Simulation summary

Task: estimate the transition-state theory on rev-vdW-DF2//r2SCAN+rVV10 result for the reaction [C6H4N3]* + Hf(NMe2)4 → NMe2* + [C6H4N3]Hf(NMe2)3 (Hf(NMe2)4 = tetrakis(dimethylamido)hafnium) at a full inhibitor layer of benzotriazole (bound by benzotriazole + OH* → C6H4N3* + H2O; 2.1 per nm²), less one molecule per cell, on amorphous SiO2 with 4.1 OH per nm² (1.45 nm² cell, gas at 10 Pa) (remark: not checked against measurements; an unconfirmed saddle; one patch of a glass that a learned potential made; the reference layer relaxed to a lower form; the slab has a lower form; with estimated vibrations).
Answer: Arrhenius E$_a$ of the reaction from the adsorbed state at 250 °C 0.34 eV, log10[k(250 °C)/s⁻¹] for the adsorbed precursor state reacting 9.8, log10 of the reverse rate constant in s⁻¹ at 250 °C 1.2 and log10 of the reaction probability per surface collision at 250 °C -4.5

Task: estimate the transition-state theory on r2SCAN+rVV10 result for the reaction C6H6N* + H2O → aniline + OH* at a full inhibitor layer of aniline (bound by aniline + OH* → C6H6N* + H2O; 3.9 per nm²) on amorphous Ta$_2$O$_5$ with 4.7 OH/nm² (1.27 nm² supercell, gas pressure 10 Pa) (remark: this method missed its lab check on layers' densities and losses; one patch of a glass that a learned potential made; the slab has a lower form).
Answer: Arrhenius E$_a$ of the reaction from the adsorbed state at 250 °C 0.50 eV, log10 of the first-order pre-exponential factor for reaction of the adsorbed species in s⁻¹ at 250 °C 12.3, log10[k(250 °C)/s⁻¹] for the adsorbed precursor state reacting 7.4, log10 of the reverse rate constant in s⁻¹ at 250 °C 4.2, Arrhenius activation energy for product desorption into the gas phase at 250 °C 1.24 eV and log10 of the pre-exponential of the product desorption step in s⁻¹ at 250 °C 18.2

Q: What does transition-state theory on optB88-vdW//r2SCAN+rVV10 give for the reaction Hhfac → hfac* + H* (by O-H scission, with the H going to the surface's N; Hhfac = hexafluoroacetylacetone (enol)) on bare TiN(100) slab (1.16 nm² supercell, gas pressure 10 Pa) (remark: r2SCAN+rVV10 missed its lab check on sticking probabilities)?
A: The Arrhenius E$_a$ of the reaction from the adsorbed state at 250 °C is 0.63 eV, the log10[k(250 °C)/s⁻¹] for the adsorbed precursor state reacting is 5.8, the log10 of the reverse rate constant in s⁻¹ at 250 °C is 10.7 and the log10 of forward reaction events per site per second at 250 °C, disregarding the reverse reaction is 4.2.

Q: What does transition-state theory on r2SCAN+rVV10 give for the reaction [C6H6N]* + Hf(MeCp)2Me(OMe) → Me* + [C6H6N]Hf(MeCp)2(OMe) (Hf(MeCp)2Me(OMe) = methoxo(methyl)bis(methylcyclopentadienyl)hafnium) at a full inhibitor layer of aniline (bound by aniline → C6H6N* + ½ H2; 5.4 per nm²) on bare Cu(111) surface (1.48 nm² supercell, gas pressure 10 Pa) (remark: not checked against measurements; a surface atom is drawn up, over an unknown barrier; an inhibitor lifts off the surface, over an unknown barrier; from a constrained structure, not a true saddle; its electronic state is in doubt; with estimated vibrations)?
A: The Arrhenius E$_a$ of the reaction from the adsorbed state at 250 °C is 2.94 eV, the log10 of the first-order pre-exponential factor for reaction of the adsorbed species in s⁻¹ at 250 °C is 11.6, the log10[k(250 °C)/s⁻¹] for the adsorbed precursor state reacting is -16.7 and the log10 of the reaction probability per surface collision at 250 °C is -30.7.

Q: What does transition-state theory on HSE06-D3(BJ)//r2SCAN+rVV10 give for the reaction N-H* + MoO2(acac)2 → N-MoO2(acac)* + Hacac (MoO2(acac)2 = bis(acetylacetonato)dioxomolybdenum) at a full inhibitor layer of acetic acid (bound by AcOH + NH2* → C2H3O2* + NH3; 4.3 per nm²), less one molecule per cell, on amorphous Si$_3$N$_4$ with surface densities of 4.3 NH$_2$ and 4.3 NH per nm² (1.16 nm² supercell, gas pressure 10 Pa) (remark: not checked against measurements; crowded by its periodic images; its edge-sharing tetrahedra may be unusually reactive; one patch of a glass that a learned potential made; the slab has a lower form; with estimated vibrations)?
A: The Arrhenius E$_a$ of the reaction from the adsorbed state at 250 °C is 1.46 eV and the log10[k(250 °C)/s⁻¹] for the adsorbed precursor state reacting is -3.4.

Q: What does transition-state theory on optB88-vdW//r2SCAN+rVV10 give for the reaction [C6H6N]* + Hf(MeCp)2Me(OMe) → Me* + [C6H6N]Hf(MeCp)2(OMe) (Hf(MeCp)2Me(OMe) = methoxo(methyl)bis(methylcyclopentadienyl)hafnium) at a full inhibitor layer of aniline (bound by aniline + OH* → C6H6N* + H2O; 4.2 per nm²) on amorphous HfO$_2$ with 6.7 OH/nm² (1.19 nm² supercell, gas pressure 10 Pa) (remark: not checked against measurements; a higher saddle may lie on the way; from a constrained structure, not a true saddle; one patch of a glass that a learned potential made; with estimated vibrations)?
A: The Arrhenius E$_a$ of the reaction from the adsorbed state at 250 °C is 2.57 eV, the log10[k(250 °C)/s⁻¹] for the adsorbed precursor state reacting is -13.9, the log10 of the reverse rate constant in s⁻¹ at 250 °C is -9.5 and the log10 of the reaction probability per surface collision at 250 °C is -24.0.

Task: estimate the transition-state theory on HSE06-D3(BJ)//r2SCAN+rVV10 result for the reaction O-H* + Ru(tmm)(CO)3 → O-Ru(CO)3(tmm·H)* (Ru(tmm)(CO)3 = tricarbonyl(trimethylenemethane)ruthenium) at a full inhibitor layer of acetylacetone (enol) (bound by Hacac + OH* → C5H7O2* + H2O; 3.0 per nm²) on hydroxylated m-ZrO$_2$($\bar{1}$11) slab carrying 4.5 bridging OH per nm² (1.33 nm² supercell, gas pressure 10 Pa) (remark: not checked against measurements; from a constrained structure, not a true saddle; with estimated vibrations).
Answer: Arrhenius E$_a$ of the reaction from the adsorbed state at 250 °C 3.61 eV, log10[k(250 °C)/s⁻¹] for the adsorbed precursor state reacting -21.6 and log10 of the reaction probability per surface collision at 250 °C -35.4

Task: estimate the transition-state theory on r2SCAN+rVV10 result for the reaction HfCp2Cl2 → C10H9Cl2Hf* + H* (by C-H scission; HfCp2Cl2 = dichlorobis(cyclopentadienyl)hafnium) at a full inhibitor layer of bis(dimethylamino)dimethylsilane (bound by SiMe2(NMe2)2 → SiC6H17N2* + ½ H2; 1.9 per nm²) on bare Ru(0001) surface (1.57 nm² supercell, gas pressure 10 Pa) (remark: not checked against measurements; an unconfirmed saddle; the inhibitors move aside, over an unknown barrier; with estimated vibrations).
Answer: Arrhenius E$_a$ of the reaction from the adsorbed state at 250 °C 1.20 eV, log10 of the first-order pre-exponential factor for reaction of the adsorbed species in s⁻¹ at 250 °C 12.2, log10[k(250 °C)/s⁻¹] for the adsorbed precursor state reacting 0.6, log10 of the reverse rate constant in s⁻¹ at 250 °C 4.8 and log10 of the reaction probability per surface collision at 250 °C -11.8